bare Mo(110), C atom (bonded to 2 C and N, and to Mo of the surface; C-C 1.41 to 1.45 Å, C-N 1.43 Å, C-surface Mo 2.47 Å) of intact adsorbed benzotriazole, coverage 0.89 per nm² by RPBE ΔSCF on r2SCAN+rVV10 geometries (remark: not checked against measurements) => core-level C 1s binding-energy shift (relative to C bonded to N and 2 C in gaseous benzotriazole, 1.36, 1.39 and 1.41 Å from its heavy neighbours, after adding the adsorbate-free surface's work function) -1.50 eV
amorphous In-Ga-Zn oxide (In:Ga:Zn = 10:1:1), O atom (neighbours Ga at 1.86 Å (which has 4 O), In at 2.06 Å (5 O), In at 2.17 Å (3 O); 3.22 Å from the defect) at an O vacancy (charge 0; the missing O was bonded to 3 In; nearest metals In at 1.4 Å, In at 2.1 Å, In at 2.2 Å, In at 3.2 Å and In at 3.6 Å) by r2SCAN ΔSCF (remark: not checked against measurements; a learned potential made the glass) => O 1s XPS binding energy shift vs. the mean over O atoms in the defect-free film 0.53 eV
SiH2Br2_ads → SiHBr2_ads + H_ads on silicon-terminated NbSi2(10-12) by optB88-vdW//rev-vdW-DF2 (remark: not checked against measurements) => reaction energy for separately adsorbed reactants and products -0.43 eV
RuH2(PF3)4* + H* -> RuH(PF3)4* + H2* step on the Al-terminated RuAl(100) slab by harmonic transition-state theory on RPBE//rev-vdW-DF2 => base-10 logarithm of the per-site forward rate constant in s⁻¹ at 200 °C and unit coverages 10.1, base-10 logarithm of the per-site forward rate constant in s⁻¹ at 300 °C and unit coverages 10.5, base-10 logarithm of the per-site forward rate constant in s⁻¹ at 400 °C and unit coverages 10.8, base-10 logarithm of the per-site reverse rate constant in s⁻¹ at 300 °C and unit coverages 2.1
t-phase ZrO2 (space group P42/nmc) with 12.5 cation% Ge, σ = 0, single SQS configuration, Zr28Ge4O64 by DFT-LDA (remark: the same calculation in r2SCAN+rVV10 missed its lab check; the monoclinic phase is strongly distorted; the tetragonal cell is distorted, and is tetragonal only on average) => relative energy with respect to the monoclinic phase -23.1 meV per formula unit
gaseous InMeF⁻, singlet, anion of: fluoro(methyl)indium by ωB97X-D3(BJ) => In–C interatomic distance 2.278 angstrom, In–F interatomic distance 2.096 angstrom, C–In–F angle 93 °
HF adsorption on hydroxylated hexagonal La2O3(0001), OH coverage 10.0 nm⁻², coverage 0.83 per nm², reacted: split into F (on La) and H (on O), 1 F-H bond opened by RPBE-D3//r2SCAN+rVV10 (remark: not checked against measurements; one of several forms of this termination; the surface is metastable, as it has a lower form; other products may be lower) => adsorption energy of the reacted state relative to the gas-phase molecule (negative if exothermic) -1.46 eV
Pb2ZrTiO6 in R3m, interstitial C by r2SCAN with HSE06 band edges (remark: a lower state may be missing) => zero-phonon line energy E_ZPL for capture of a hole by the defect with charge -2 2.53 eV, structural relaxation energy after a defect of charge -2 captures a hole 0.77 eV, average phonon energy ⟨ħω⟩ for hole trapping at a defect of charge -2 60 meV, ΔEb (classical, nonradiative hole capture, q = -2) 1.01 eV, 300 K emission peak width (FWHM) for capture of a VBM hole by the -2 charge state 0.56 eV
monoclinic ZrO2 in P21/c, monoclinic, Zn_Zr defect, charge -2, atom: Zr with 7 O at 1.98 to 2.31 Å, 3.8 Å from the defect by r2SCAN meta-GGA => ground-state Bader charge of Zr 2.64 e, Δq_Bader(Zr) relative to the pristine bulk -0.03 e
surface reaction CF4_ads → CF3_ads + F_ads on single-crystal Ir(211) by harmonic transition-state theory on RPBE//rev-vdW-DF2 (remark: the barrier may be too low, as DFT didn't follow the whole path) => log10 k_fwd (s⁻¹) at 200 °C -3.2, log10 k_fwd (s⁻¹) at 300 °C -0.2, log10 k_fwd (s⁻¹) at 400 °C 1.9, base-10 logarithm of the per-site reverse rate constant in s⁻¹ at 300 °C and unit coverages -5.6, log10 of the reaction probability per gas-surface collision at 300 °C -15.9
Ta in P42/mnm, tetragonal, Ru_i migration by RPBE on r2SCAN geometries (remark: the same calculation in r2SCAN missed its lab check) => maximum saddle-point energy along the path, referenced to the guest atom on a substitutional site 4.18 eV
an isolated pair of neutral Co and Se atoms, lowest electronic state found, spin-unrestricted by scalar-relativistic MP2 (remark: unlike r2SCAN's) => Nα − Nβ at R = 1 Å 1, Nα − Nβ at R = 1.5 Å 1, Nα − Nβ at R = 1.6 Å 1
surface Si vacancy on Si-terminated ZrSi2(021) (C49 structure), topmost atoms moved to the most favorable positions found, as-cut periodicity retained by DFT (PBEsol) (remark: the same calculation in r2SCAN missed its lab check on pure metals' adatoms; a lower path may exist; uses lower magnetic states in which it wasn't relaxed) => diffusion barrier Em perpendicular to [100] 2.06 eV, activation energy Q for diffusion transverse to [100], formation plus migration, at exact stoichiometry and 300 °C 2.93 eV
Al(CH3)2F adsorbed on the Al/Rh termination of RhAl(110) by rev-vdW-DF2 => minimum adsorbate–surface Al–Rh distance 2.52 angstrom, shortest bond between an Al atom of the adsorbate and an Al atom of the surface 2.76 angstrom, minimum adsorbate–surface C–Rh distance 2.27 angstrom, minimum adsorbate–surface F–Al distance 1.91 angstrom, longest intra-adsorbate Al-C bond length 2.27 angstrom, length of the Al–F bond in the adsorbed state 1.83 angstrom
2H-WS2 (P63/mmc) with a substitutional Br_S density of 7.7×10²⁰ cm⁻³ (2.08% of the S sublattice), layered bulk, neutral dopants in a periodic supercell, undoped r2SCAN+rVV10 lattice parameters, without SOC by r2SCAN on r2SCAN+rVV10 geometries (remark: not checked against measurements; its carriers are neither clearly free nor bound) => calculated shift in bandgap energy from the undoped to the doped crystal (host-like band edges) -0.067 eV
HfSiO4 in I41/amd, interstitial H, net spin 1 μB at charge 0 and 0 μB at charge -1 by r2SCAN meta-GGA (remark: one charge is never the lowest (negative U); one vibration describes it poorly; such barriers missed their lab check, and real ones can be far lower) => classical electron capture barrier at charge 0 from the configuration coordinate diagram 0.11 eV, Marcus activation energy for electron capture by the defect in charge state 0 0.20 eV, classical activation energy for hole capture at charge -1, from the CC diagram 0.20 eV, ΔEb for h⁺ capture (Marcus), initial charge state -1 0.03 eV
underdense amorphous InGaZnO4 of density 4.75 g/cm³, In atom (bonded to 4 O; 3.61 Å from the defect) at interstitial H (charge -1; as H on metal; nearest metals Ga at 1.7 Å, Zn at 1.7 Å, Zn at 3.4 Å, In at 3.6 Å and Zn at 3.6 Å) by LAK on r2SCAN geometries (remark: such values missed their lab check, which had only other elements; a learned potential made the glass; usually not the lowest form at this charge) => C_Q(¹¹⁵In) 367 MHz
beta-Si3N4, C_Si–O_N center, charge +1, Cs symmetry, local vibrational mode: the 3rd highest of 3, in a phonon gap by HSE06 at r2SCAN's lattice (remark: its lab check passed, but had no case like this; may lie within the host's longitudinal optical band) => harmonic vibrational frequency 769 cm⁻¹
α-GeSe, O_Se defect by r2SCAN+rVV10 => oxygen Bader net charge at a total defect charge of 0 -1.27 e, oxygen Bader net charge at a total defect charge of -2 -1.29 e
rutile TiO2 supercell (8 formula units) with 1 Zr substituting for Ti, (110) epitaxy on IrO2, misfit fully accommodated elastically, film symmetry P1 by r2SCAN+rVV10 (remark: not checked against measurements; for one orientation of the dopants) => O weight at the valence band maximum (VBM) 1, Ti contribution to the conduction band minimum 0.94, O contribution to the conduction band minimum 0.06
the gas-phase abstraction Al(CH3CH(CH3)O)(CH3)2 + OH → Al(CH3CH(CH2)O)(CH3)2 + H2O by r2SCAN-D4//ωB97X-D3(BJ) => ΔrH(298 K) -69.8 kJ mol⁻¹
amorphous In-Ga-Zn-O (In:Ga:Zn = 1:3:6), Ga atom (with a share of the trapped electrons; neighbours O at 1.86, 1.89 and 1.90 Å; nearest metal Ga at 2.51 Å; 1.67 Å from the defect) at an O vacancy (charge 0; the missing O was bonded to 1 In, 2 Ga and 1 Zn; nearest metals Ga at 1.7 Å, Ga at 1.7 Å, Zn at 1.8 Å, In at 2.7 Å and Ga at 3.2 Å) by LAK on r2SCAN geometries (remark: such values missed their lab check; a learned potential made the glass) => nuclear quadrupole coupling constant C_Q of ⁷¹Ga -10.5 MHz, ηQ 0.75
the reactant complex of the gas-phase oxidative addition Mo(CH2CHCH2)Cp(CO) + SiH2Cl2 → MoH(CH2CHCH2)(SiHCl2)Cp(CO), singlet by PW6B95-D3(BJ)//ωB97X-D3(BJ) (remark: not checked against measurements) => 298 K enthalpy referenced to the isolated reactants -67.1 kJ mol⁻¹
gaseous Ge(O)H2, name: dihydridooxogermanium by r2SCAN-D4//ωB97X-D3(BJ) (remark: not checked against measurements; the ion is at best metastable) => adiabatic ionization energy 9.75 eV